DFT results

Q: What does r²SCAN give for RbNbO3 (R3m)?
A: The D_calc is 5.48 g/cc, the energy relative to the most stable decomposition products is 28 meV/atom and the crystal binding energy relative to isolated atoms is 5.84 eV/atom.

Q: What does optB86b-vdW give for NbSeS2 (P21/m)?
A: The D_calc is 5.12 g/cc, the energy relative to the most stable decomposition products is 30 meV/atom and the total DOS at the Fermi energy is 0.32 per eV per atom.

Q: What does rev-vdW-DF2 give for Sn2SeS (P21/m)?
A: The D_calc is 5.56 g/cc and the energy relative to the most stable decomposition products is 6 meV/atom.

Task: estimate the r²SCAN result for α-AlAsO4.
Answer: D_calc 3.34 g/cc, energy relative to the most stable decomposition products -91 meV/atom and crystal binding energy relative to isolated atoms 5.15 eV/atom
In experiments on AlAsO4 (P3121), the density is 3.359 g/cm³ (trigonal).

Task: estimate the r2SCAN+rVV10 result for LaO(OH) (Pnma).
Answer: D_calc 5.46 g/cc, energy relative to the most stable decomposition products 30 meV/atom and crystal binding energy relative to isolated atoms 5.86 eV/atom
Experimentally, LaO(OH) (monoclinic, P21/m) has a density of 5360 kg/m³, or 5.36 g/cm³.

Task: estimate the r²SCAN result for Li2SO4 (Cmcm).
Answer: D_calc 2.69 g/cc, energy relative to the most stable decomposition products 34 meV/atom and crystal binding energy relative to isolated atoms 4.50 eV/atom
When Li2SO4 (monoclinic, P21/c) is measured, the density is 2221 kg/m³ (298 K).

Q: What does r²SCAN give for Ta2S (P4/nmm)?
A: The D_calc is 12.55 g/cc, the energy relative to the most stable decomposition products is 60 meV/atom, the crystal binding energy relative to isolated atoms is 6.96 eV/atom and the total DOS at the Fermi energy is 0.65 per eV per atom.

Task: estimate the r²SCAN result for Zr3Si5 (P-62m).
Answer: D_calc 5.15 g/cc, crystal binding energy relative to isolated atoms 5.64 eV/atom and total DOS at the Fermi energy 0.55 per eV per atom

Task: estimate the BEEF-vdW result for BaCeN2 (P4/nmm).
Answer: D_calc 5.91 g/cc

Task: estimate the r2SCAN+D4 result for TiTeSe (P3m1).
Answer: D_calc 5.61 g/cc, energy relative to the most stable decomposition products -8 meV/atom and total DOS at the Fermi energy 0.33 per eV per atom
Experiment gives TiTeSe (CdI2 type, P-3m1) a density of 5.79 g/cm³ (X-ray diffraction).

Task: estimate the r2SCAN+rVV10 result for ThTiSb (I4/mmm).
Answer: D_calc 8.75 g/cc, energy relative to the most stable decomposition products 17 meV/atom, crystal binding energy relative to isolated atoms 5.39 eV/atom and total DOS at the Fermi energy 0.49 per eV per atom

Q: What does r2SCAN+rVV10 give for ZrTe5 (Cmcm)?
A: The D_calc is 5.95 g/cc, the energy relative to the most stable decomposition products is -19 meV/atom, the crystal binding energy relative to isolated atoms is 3.66 eV/atom and the total DOS at the Fermi energy is 0.03 per eV per atom.
When it is measured, the density is 6.079 g/cm³ (298 K, pycnometry).

Task: estimate the r²SCAN result for NbPdSi (Pnma).
Answer: D_calc 8.36 g/cc, energy relative to the most stable decomposition products -19 meV/atom, crystal binding energy relative to isolated atoms 5.78 eV/atom and total DOS at the Fermi energy 0.55 per eV per atom

Task: estimate the r²SCAN result for CsCl-type IrGa (Pm-3m).
Answer: D_calc 15.69 g/cc, energy relative to the most stable decomposition products 11 meV/atom, crystal binding energy relative to isolated atoms 5.41 eV/atom and total DOS at the Fermi energy 0.26 per eV per atom

Task: estimate the PBE result for BaYPb (P4/nmm).
Answer: D_calc 6.18 g/cc, energy relative to the most stable decomposition products 56 meV/atom, crystal binding energy relative to isolated atoms 3.49 eV/atom and total DOS at the Fermi energy 0.35 per eV per atom

Task: estimate the r²SCAN result for ScGeSbO6 (P-31c).
Answer: D_calc 5.58 g/cc and crystal binding energy relative to isolated atoms 5.34 eV/atom

Task: estimate the r²SCAN result for Ir3Ge7 (Im-3m).
Answer: D_calc 10.93 g/cc, energy relative to the most stable decomposition products 10 meV/atom, crystal binding energy relative to isolated atoms 5.08 eV/atom and total DOS at the Fermi energy 0.07 per eV per atom

Q: What does r²SCAN give for Ca4RhAu15Pb4 (R3m)?
A: The D_calc is 13.37 g/cc, the energy relative to the most stable decomposition products is 64 meV/atom, the crystal binding energy relative to isolated atoms is 3.57 eV/atom and the total DOS at the Fermi energy is 0.58 per eV per atom.

Task: estimate the r²SCAN result for ZnAl3 (Pm-3m).
Answer: D_calc 3.87 g/cc, energy relative to the most stable decomposition products 41 meV/atom, crystal binding energy relative to isolated atoms 3.02 eV/atom and total DOS at the Fermi energy 0.35 per eV per atom

Q: What does PBE give for Ba3GeO (Pm-3m)?
A: The D_calc is 5.27 g/cc, the energy relative to the most stable decomposition products is 37 meV/atom, the crystal binding energy relative to isolated atoms is 3.80 eV/atom and the total DOS at the Fermi energy is 0.04 per eV per atom.

Task: estimate the r²SCAN result for 2H-BaNiO3 (P63/mmc).
Answer: D_calc 6.13 g/cc and crystal binding energy relative to isolated atoms 5.00 eV/atom

Q: What does LDA give for RbPbF3 (Pnma)?
A: The D_calc is 6.00 g/cc.

Task: estimate the r2SCAN+rVV10 result for AgAl5S8 (F-43m).
Answer: D_calc 3.23 g/cc, energy relative to the most stable decomposition products 20 meV/atom and crystal binding energy relative to isolated atoms 4.46 eV/atom
Experiment gives Ag0.5Al2.5S4 (alloy, spinel, Fd-3m) a density of 3.26 g/cm³ (X-ray density).

Task: estimate the r2SCAN+rVV10 result for MgI2 (P-3m1).
Answer: D_calc 3.77 g/cc, energy relative to the most stable decomposition products 305 meV/atom and crystal binding energy relative to isolated atoms 2.47 eV/atom
As measured, MgI2 (hexagonal, P-3m1) has a density of 4.43 g/cm³.

Q: What does r2SCAN+rVV10 give for Ag2Cd3Cl8 (R-3m)?
A: The D_calc is 4.24 g/cc and the crystal binding energy relative to isolated atoms is 2.70 eV/atom.

Task: estimate the r²SCAN result for TiAuAl (P63/mmc).
Answer: D_calc 9.19 g/cc, energy relative to the most stable decomposition products -38 meV/atom, crystal binding energy relative to isolated atoms 4.46 eV/atom and total DOS at the Fermi energy 0.57 per eV per atom

Q: What does r2SCAN+rVV10 give for Li2SnSe3 (Cc)?
A: The D_calc is 4.05 g/cc, the energy relative to the most stable decomposition products is -7 meV/atom and the crystal binding energy relative to isolated atoms is 3.42 eV/atom.
As measured, Li2SnSe3 (monoclinic) has a density of 4.078 g/cm³ (single crystal, calculated from X-ray cell).

Q: What does r2SCAN+rVV10 give for LiMgCl3 (C2/m)?
A: The D_calc is 2.28 g/cc and the crystal binding energy relative to isolated atoms is 3.63 eV/atom.

Q: What does r²SCAN give for SrMg2Bi2 (P-3m1)?
A: The D_calc is 5.74 g/cc, the energy relative to the most stable decomposition products is -107 meV/atom and the crystal binding energy relative to isolated atoms is 2.72 eV/atom.

Task: estimate the r²SCAN result for Rb2GeTeO6 (P-31c).
Answer: D_calc 5.03 g/cc and crystal binding energy relative to isolated atoms 4.07 eV/atom

Task: estimate the r²SCAN result for rock-salt CaS (Fm-3m).
Answer: D_calc 2.59 g/cc and energy relative to the most stable decomposition products -400 meV/atom
Experiment gives CaS (Fm-3m) a density of 2.602 g/cm³ (oldhamite, at STP).

Q: What does r²SCAN give for Ca3Cu2Si2 (Immm)?
A: The D_calc is 3.22 g/cc, the energy relative to the most stable decomposition products is 37 meV/atom, the crystal binding energy relative to isolated atoms is 3.74 eV/atom and the total DOS at the Fermi energy is 0.48 per eV per atom.